Computed values

With r2SCAN+rVV10, we obtain for the reaction O-VCl3* + H2O → O-VCl2(OH)* + HCl (co-reactant's ligand exchange; following O-H* + VCl4 → O-VCl3* + HCl; the grafted V is bonded to one O and one OH of the surface) on silanol-terminated SiO₂(101) in the α-cristobalite structure, α_OH = 4.9 OH/nm² (single silanols only) (1.63 nm² slab cell) a ZPE shift of the forward reaction barrier, from the adsorbed state of -0.13 eV, a change in the transition-state energy on including ZPE, versus separated reactants of -0.01 eV, a ΔE_ZPE of adsorption, prior to reaction of 0.12 eV and a zero-point vibrational energy (ZPVE) correction to the reaction energy between separated reactants and separated products of -0.07 eV.
With r2SCAN+rVV10, we obtain for the reaction SiH2Cl2 → SiH2Cl* + Cl* (dissociative adsorption) on clean buckled-dimer Ge(100)-p(2×2) (1.28 nm² slab cell) a ZPE shift of the forward reaction barrier, from the adsorbed state of 0.00 eV, a change in the transition-state energy on including ZPE, versus separated reactants of 0.01 eV, a ΔE_ZPE of adsorption, prior to reaction of 0.01 eV and a change in zero-point energy from the separated reactants to the product of 0.01 eV.